compound, space group, case, theory, remark, N(E) within ~0.4 eV of EF [states/eV per atom]
Ba₄RhO, "P2/m, no. 10", "neutral V(Rh), 24-atom supercell", r²SCAN, -, 0.722
Ti₄RuIr₇Al₄, "Amm2, no. 38", middle dopant–dopant configuration, HSE, -, 0.220
ZrSnS₂Te₂, "P3m1, no. 156", "In(Sn) (next to 6 S), 1 out of 8", rVV10, -, 0.401
TiNbPd2Si2, Pmn21, "As substituting for Si (next to 2 Nb, 4 Pd and 3 Ti), 12.5% As", SCAN, "doubtful: the average over energy may be far from the value at the Fermi level itself, and can even change the other way", 0.547